Formula & Case & Method & Remark & Result \\
\hline
solid Ga(acac)3 & molecular crystal, space group P21/c, 4 formula units per primitive cell, hypothetical packing copied from the Al analogue & r2SCAN-D4//rev-vdW-DF2 & the same calculation in rev-vdW-DF2 missed its lab check on differences between like compounds; melting and decomposition are ignored; this method overstates metal-organics' vapor pressures, on average over tenfold; a very soft mode may overstate the entropy and pressure & decimal logarithm of the saturated vapour pressure in Pa at 25 °C -2.1; decimal logarithm of the saturated vapour pressure in Pa at 75 °C 1.2; decimal logarithm of the saturated vapour pressure in Pa at 125 °C 3.6; decimal logarithm of the saturated vapour pressure in Pa at 175 °C 5.5; sublimation temperature T_sub at a vapour pressure of 1 mmHg 366 K \\
solid Zn2(C7H16NO)2(Et)2 (C7H16NO has SMILES CN(C)CCC(C)(C)[O-]) & molecular crystal, SG P21/c, 2 f.u./primitive cell & r2SCAN-D4//rev-vdW-DF2 & the same calculation in rev-vdW-DF2 missed its lab check on differences between like compounds; melting and decomposition are ignored; this method overstates metal-organics' vapor pressures, on average over tenfold & decimal logarithm of the saturated vapour pressure in Pa at 25 °C -1.2; decimal logarithm of the saturated vapour pressure in Pa at 100 °C 2.7; decimal logarithm of the saturated vapour pressure in Pa at 150 °C 4.5; decimal logarithm of the saturated vapour pressure in Pa at 200 °C 5.9; sublimation temperature T_sub at a vapour pressure of 1 mmHg 360 K \\
solid Zn(C14H28N3OS)2 (C14H28N3OS has SMILES CC(C)N(C(=O)N=C([S-])N(C(C)C)C(C)C)C(C)C) & molecular crystal, space group P21, 2 formula units per primitive cell & rev-vdW-DF2 & this method missed its lab check on differences between like compounds; melting and decomposition are ignored; this method overstates metal-organics' vapor pressures, on average over tenfold; a very soft mode may overstate the entropy and pressure; this functional's sublimation energies depend on the pseudopotentials & decimal logarithm of the saturated vapour pressure in Pa at 25 °C -11.4; decimal logarithm of the saturated vapour pressure in Pa at 200 °C 0.3; decimal logarithm of the saturated vapour pressure in Pa at 250 °C 2.2; decimal logarithm of the saturated vapour pressure in Pa at 300 °C 3.8; sublimation temperature T_sub at a vapour pressure of 1 mmHg 521 K \\
solid Fe(C6H5O)(C5H5) (C6H5O has SMILES [O-]C=C1C=CC=C1) & molecules packed in space group P212121, Z(primitive) = 4 & PBE0-D4//rev-vdW-DF2 & the same calculation in rev-vdW-DF2 missed its lab check on differences between like compounds; melting and decomposition are ignored; this method overstates metal-organics' vapor pressures, on average over tenfold & decimal logarithm of the saturated vapour pressure in Pa at 25 °C 1.3; decimal logarithm of the saturated vapour pressure in Pa at 75 °C 3.4; decimal logarithm of the saturated vapour pressure in Pa at 125 °C 4.9; sublimation temperature T_sub at a vapour pressure of 1 mmHg 316 K \\
solid Hf(C13H14)(OMe)(Me) (C13H14 has SMILES CC(C)(c1ccc[cH-]1)c1ccc[cH-]1) & molecular crystal, SG P21/c, 4 f.u./primitive cell, hypothetical packing modeled on the Zr analog & rev-vdW-DF2 & this method missed its lab check on differences between like compounds; melting and decomposition are ignored; this method overstates metal-organics' vapor pressures, on average over tenfold; this functional's sublimation energies depend on the pseudopotentials & decimal logarithm of the saturated vapour pressure in Pa at 25 °C -2.2; decimal logarithm of the saturated vapour pressure in Pa at 75 °C 0.5; decimal logarithm of the saturated vapour pressure in Pa at 125 °C 2.5; decimal logarithm of the saturated vapour pressure in Pa at 175 °C 4.1; sublimation temperature T_sub at a vapour pressure of 1 mmHg 387 K \\
solid Ga(C9H11F6N2O)(Me)2 (C9H11F6N2O has SMILES CN(C)CCN=C(C=C([O-])C(F)(F)F)C(F)(F)F) & hypothetical P21/c molecular crystal with the packing of its In counterpart, primitive cell with Z = 4, disorder represented by an ordered model & rev-vdW-DF2 & this method missed its lab check on differences between like compounds; melting and decomposition are ignored; this method overstates metal-organics' vapor pressures, on average over tenfold; this functional's sublimation energies depend on the pseudopotentials & decimal logarithm of the saturated vapour pressure in Pa at 25 °C -0.5; decimal logarithm of the saturated vapour pressure in Pa at 75 °C 2.0; decimal logarithm of the saturated vapour pressure in Pa at 125 °C 3.9; sublimation temperature T_sub at a vapour pressure of 1 mmHg 351 K \\
solid CH8BN (SMILES [BH3-][NH2+]C) & molecular crystal in the Pnma structure, primitive cell containing 4 formula units & PBE0-D4//rev-vdW-DF2 & the same calculation in rev-vdW-DF2 missed its lab check on differences between like compounds; melting and decomposition are ignored & decimal logarithm of the saturated vapour pressure in Pa at 25 °C -0.2; decimal logarithm of the saturated vapour pressure in Pa at 50 °C 1.0; decimal logarithm of the saturated vapour pressure in Pa at 100 °C 2.7; decimal logarithm of the saturated vapour pressure in Pa at 150 °C 4.0; sublimation temperature T_sub at a vapour pressure of 1 mmHg 355 K \\
solid Al2(C4H10NO)2(Me)4 (C4H10NO has SMILES CNCCC[O-]) & molecular crystal, SG P21/c, 2 f.u./primitive cell & r2SCAN-D4//rev-vdW-DF2 & the same calculation in rev-vdW-DF2 missed its lab check on differences between like compounds; melting and decomposition are ignored; this method overstates metal-organics' vapor pressures, on average over tenfold & decimal logarithm of the saturated vapour pressure in Pa at 25 °C -3.7; decimal logarithm of the saturated vapour pressure in Pa at 100 °C 0.4; decimal logarithm of the saturated vapour pressure in Pa at 150 °C 2.4; decimal logarithm of the saturated vapour pressure in Pa at 200 °C 3.9; sublimation temperature T_sub at a vapour pressure of 1 mmHg 416 K \\
solid Zr(C7H7)(C5H5) (C7H7 has SMILES C1=CC=C[CH-]C=C1) & molecular crystal in the Pnma structure, primitive cell containing 4 formula units & r2SCAN+rVV10//rev-vdW-DF2 & the same calculation in rev-vdW-DF2 missed its lab check on differences between like compounds; melting and decomposition are ignored; a very soft mode may overstate the entropy and pressure & decimal logarithm of the saturated vapour pressure in Pa at 25 °C -3.6; decimal logarithm of the saturated vapour pressure in Pa at 75 °C -0.9; decimal logarithm of the saturated vapour pressure in Pa at 125 °C 1.1; decimal logarithm of the saturated vapour pressure in Pa at 175 °C 2.6; sublimation temperature T_sub at a vapour pressure of 1 mmHg 431 K \\
solid Rh2(C11H19N2)4 (C11H19N2 has SMILES CC(C)(C)c1cc(C(C)(C)C)[n-]n1) & molecular crystal, SG C2/c, 2 f.u./primitive cell & r2SCAN+rVV10//rev-vdW-DF2 & the same calculation in rev-vdW-DF2 missed its lab check on differences between like compounds; melting and decomposition are ignored & decimal logarithm of the saturated vapour pressure in Pa at 25 °C -13.7; decimal logarithm of the saturated vapour pressure in Pa at 250 °C 0.0; decimal logarithm of the saturated vapour pressure in Pa at 300 °C 1.6; decimal logarithm of the saturated vapour pressure in Pa at 350 °C 2.9; sublimation temperature T_sub at a vapour pressure of 1 mmHg 592 K \\
Be(BH4)2 in the solid state & chain compound of I41cd symmetry, 8 formula units per primitive unit cell & r2SCAN-D4//rev-vdW-DF2 & the same calculation in rev-vdW-DF2 missed its lab check on differences between like compounds; melting and decomposition are ignored & decimal logarithm of the saturated vapour pressure in Pa at -25 °C 0.4; decimal logarithm of the saturated vapour pressure in Pa at 25 °C 2.9; decimal logarithm of the saturated vapour pressure in Pa at 75 °C 4.6; sublimation temperature T_sub at a vapour pressure of 1 mmHg 281 K \\
solid Hf(C5H5)2(CH3Se)2 (CH3Se has SMILES C[Se-]) & molecules packed in space group P41212, Z(primitive) = 4 & r2SCAN-D4//rev-vdW-DF2 & the same calculation in rev-vdW-DF2 missed its lab check on differences between like compounds; melting and decomposition are ignored; this method overstates metal-organics' vapor pressures, on average over tenfold & decimal logarithm of the saturated vapour pressure in Pa at 25 °C -2.8; decimal logarithm of the saturated vapour pressure in Pa at 150 °C 2.7; decimal logarithm of the saturated vapour pressure in Pa at 200 °C 4.1; decimal logarithm of the saturated vapour pressure in Pa at 250 °C 5.1; sublimation temperature T_sub at a vapour pressure of 1 mmHg 405 K \\
solid Mn(CO)5H & molecular crystal, space group C2/c, 4 formula units per primitive cell & rev-vdW-DF2 & this method missed its lab check on differences between like compounds; melting and decomposition are ignored; this method overstates metal-organics' vapor pressures, on average over tenfold; this functional's sublimation energies depend on the pseudopotentials & decimal logarithm of the saturated vapour pressure in Pa at -100 °C -1.6; decimal logarithm of the saturated vapour pressure in Pa at -50 °C 2.2; decimal logarithm of the saturated vapour pressure in Pa at 0 °C 4.5; decimal logarithm of the saturated vapour pressure in Pa at 25 °C 5.4; sublimation temperature T_sub at a vapour pressure of 1 mmHg 222 K \\
solid Ni(C12H28NP2Te)2 (C12H28NP2Te has SMILES CC(C)P(N=P([Te-])(C(C)C)C(C)C)C(C)C) & molecular crystal, SG P-1, 1 f.u./primitive cell & PBE0-D4//rev-vdW-DF2 & the same calculation in rev-vdW-DF2 missed its lab check on differences between like compounds; melting and decomposition are ignored; this method overstates metal-organics' vapor pressures, on average over tenfold & decimal logarithm of the saturated vapour pressure in Pa at 25 °C -8.1; decimal logarithm of the saturated vapour pressure in Pa at 225 °C 3.5; decimal logarithm of the saturated vapour pressure in Pa at 275 °C 5.0; decimal logarithm of the saturated vapour pressure in Pa at 325 °C 6.3; sublimation temperature T_sub at a vapour pressure of 1 mmHg 462 K \\
solid Ru(C5H4Br)(C5H5) (C5H4Br has SMILES Brc1ccc[cH-]1) & molecular crystal, space group P21/m, 2 formula units per primitive cell & r2SCAN+rVV10//rev-vdW-DF2 & the same calculation in rev-vdW-DF2 missed its lab check on differences between like compounds; melting and decomposition are ignored & decimal logarithm of the saturated vapour pressure in Pa at 25 °C -1.5; decimal logarithm of the saturated vapour pressure in Pa at 75 °C 1.0; decimal logarithm of the saturated vapour pressure in Pa at 125 °C 2.8; sublimation temperature T_sub at a vapour pressure of 1 mmHg 377 K \\
solid [Pb(acac)2] complex & molecular crystal, SG P21/c, 4 f.u./primitive cell & PBE0-D4//rev-vdW-DF2 & the same calculation in rev-vdW-DF2 missed its lab check on differences between like compounds; melting and decomposition are ignored; this method overstates metal-organics' vapor pressures, on average over tenfold & decimal logarithm of the saturated vapour pressure in Pa at 25 °C -2.9; decimal logarithm of the saturated vapour pressure in Pa at 100 °C 1.2; decimal logarithm of the saturated vapour pressure in Pa at 150 °C 3.1; decimal logarithm of the saturated vapour pressure in Pa at 200 °C 4.5; sublimation temperature T_sub at a vapour pressure of 1 mmHg 397 K \\
Sn(NO3)4 in the solid state & molecular crystal, SG P21/c, 4 f.u./primitive cell & r2SCAN+rVV10//rev-vdW-DF2 & the same calculation in rev-vdW-DF2 missed its lab check on differences between like compounds; melting and decomposition are ignored & decimal logarithm of the saturated vapour pressure in Pa at -25 °C -4.2; decimal logarithm of the saturated vapour pressure in Pa at 25 °C -0.9; decimal logarithm of the saturated vapour pressure in Pa at 75 °C 1.5; sublimation temperature T_sub at a vapour pressure of 1 mmHg 364 K \\
Ga2Cl4H2 in the solid state & molecular crystal, SG C2/c, 2 f.u./primitive cell & r2SCAN-D4//rev-vdW-DF2 & the same calculation in rev-vdW-DF2 missed its lab check on differences between like compounds; melting and decomposition are ignored; a very soft mode may overstate the entropy and pressure & decimal logarithm of the saturated vapour pressure in Pa at -25 °C -0.9; decimal logarithm of the saturated vapour pressure in Pa at 25 °C 1.9; decimal logarithm of the saturated vapour pressure in Pa at 75 °C 3.8; sublimation temperature T_sub at a vapour pressure of 1 mmHg 304 K \\
solid Ti(C8H11)Br3 (C8H11 has SMILES Cc1cc[c-](C)c1C) & molecular crystal, SG P-1, 2 f.u./primitive cell & r2SCAN+rVV10//rev-vdW-DF2 & the same calculation in rev-vdW-DF2 missed its lab check on differences between like compounds; melting and decomposition are ignored & decimal logarithm of the saturated vapour pressure in Pa at 25 °C -2.5; decimal logarithm of the saturated vapour pressure in Pa at 75 °C 0.1; decimal logarithm of the saturated vapour pressure in Pa at 125 °C 2.1; decimal logarithm of the saturated vapour pressure in Pa at 175 °C 3.5; sublimation temperature T_sub at a vapour pressure of 1 mmHg 400 K \\
solid In(py)Br3 & Pbca molecular crystal, 8 f.u. per primitive cell & r2SCAN-D4//rev-vdW-DF2 & the same calculation in rev-vdW-DF2 missed its lab check on differences between like compounds; melting and decomposition are ignored; this method overstates metal-organics' vapor pressures, on average over tenfold; the crystal's structure is less sure, from a coarse mesh; a very soft mode may overstate the entropy and pressure & decimal logarithm of the saturated vapour pressure in Pa at 25 °C -2.7; decimal logarithm of the saturated vapour pressure in Pa at 100 °C 1.0; decimal logarithm of the saturated vapour pressure in Pa at 150 °C 2.7; decimal logarithm of the saturated vapour pressure in Pa at 200 °C 4.0; sublimation temperature T_sub at a vapour pressure of 1 mmHg 405 K \\
solid Ti2(OiPr)6Cl2 & molecules packed in space group P43212, Z(primitive) = 4 & r2SCAN-D4//rev-vdW-DF2 & the same calculation in rev-vdW-DF2 missed its lab check on differences between like compounds; melting and decomposition are ignored; this method overstates metal-organics' vapor pressures, on average over tenfold; a very soft mode may overstate the entropy and pressure & decimal logarithm of the saturated vapour pressure in Pa at 0 °C -0.3; decimal logarithm of the saturated vapour pressure in Pa at 25 °C 1.4; decimal logarithm of the saturated vapour pressure in Pa at 50 °C 2.8; decimal logarithm of the saturated vapour pressure in Pa at 100 °C 5.0; sublimation temperature T_sub at a vapour pressure of 1 mmHg 311 K \\
solid Cu(C7H10F6NO)2 (C7H10F6NO has SMILES CNC(C)CC([O-])(C(F)(F)F)C(F)(F)F) & molecular crystal, SG P2/c, 2 f.u./primitive cell & PBE0-D4//rev-vdW-DF2 & the same calculation in rev-vdW-DF2 missed its lab check on differences between like compounds; melting and decomposition are ignored; this method overstates metal-organics' vapor pressures, on average over tenfold & decimal logarithm of the saturated vapour pressure in Pa at 25 °C -1.2; decimal logarithm of the saturated vapour pressure in Pa at 100 °C 2.3; decimal logarithm of the saturated vapour pressure in Pa at 150 °C 4.0; decimal logarithm of the saturated vapour pressure in Pa at 200 °C 5.2; sublimation temperature T_sub at a vapour pressure of 1 mmHg 368 K \\
solid Al3(NMe2)3H6 & molecular crystal, SG P21/c, 4 f.u./primitive cell & r2SCAN-D4//rev-vdW-DF2 & the same calculation in rev-vdW-DF2 missed its lab check on differences between like compounds; melting and decomposition are ignored; this method overstates metal-organics' vapor pressures, on average over tenfold & decimal logarithm of the saturated vapour pressure in Pa at 25 °C -0.7; decimal logarithm of the saturated vapour pressure in Pa at 100 °C 2.4; decimal logarithm of the saturated vapour pressure in Pa at 150 °C 3.8; decimal logarithm of the saturated vapour pressure in Pa at 200 °C 5.0; sublimation temperature T_sub at a vapour pressure of 1 mmHg 365 K \\
solid W(C4H6F3O)4O (C4H6F3O has SMILES CC(C)([O-])C(F)(F)F) & molecular crystal, SG C2/c, 2 f.u./primitive cell & r2SCAN-D4//rev-vdW-DF2 & the same calculation in rev-vdW-DF2 missed its lab check on differences between like compounds; melting and decomposition are ignored; this method overstates metal-organics' vapor pressures, on average over tenfold; a very soft mode may overstate the entropy and pressure & decimal logarithm of the saturated vapour pressure in Pa at 25 °C -2.1; decimal logarithm of the saturated vapour pressure in Pa at 100 °C 1.8; decimal logarithm of the saturated vapour pressure in Pa at 150 °C 3.6; decimal logarithm of the saturated vapour pressure in Pa at 200 °C 5.0; sublimation temperature T_sub at a vapour pressure of 1 mmHg 381 K \\